First-principles data

monoclinic Be$_{2}$MgZn$_{2}$O$_{5}$ in Cm / MACE-MPA-0+D3(BJ) (machine-learned potential) / G$_{H}$: 62.31 GPa / Young's modulus (Voigt–Reuss–Hill average): 163.4 GPa / highest Γ-point phonon frequency of the simulation cell: 821.5 1/cm / ΔH$_{mix}$ relative to Be$_{2}$Zn$_{3}$O$_{5}$ (Imm2) and Be$_{2}$Mg$_{3}$O$_{5}$ (Imm2): -3.894 meV per atom / Poisson's ratio (Voigt–Reuss–Hill average): 0.311 / speed of sound (longitudinal, polycrystalline): 7.235 km/s
SnGe3 in P3m1 / LDA / lattice parameter a: 4.115 angstrom / lattice parameter c: 6.814 angstrom